DFT results

PBEsol ΔSCF on r2SCAN+rVV10 geometries run on (101) surface of α-cristobalite SiO2 with a single-silanol density of 4.9 nm⁻², C atom (in C4H10O2Sb; bonded to 3 H and C; one of 2 alike) of the adsorbed product of the step O-H* + Sb(OEt)3 → O-Sb(OEt)2* + EtOH, areal coverage of 0.61 per square nanometer (remark: not checked against measurements; the product may have lower forms; less sure, as electrons probably drifted into a level that the hole pulls down) finished: core-level C 1s binding-energy shift (relative to C bonded to 3 H and C in gaseous Sb(OEt)3) = -0.41 eV
PBEsol ΔSCF on r2SCAN+rVV10 geometries run on clean monoclinic HfO2(-111) slab, C atom (bonded to 2 O and C, and to O of the surface) of intact adsorbed EtCOOH, areal coverage of 0.76 per square nanometer (remark: not checked against measurements; at best metastable, as a reacted form is lower; a bond of the surface opens) finished: core-level C 1s binding-energy shift (relative to C bonded to 2 O and C in gaseous EtCOOH) = -0.66 eV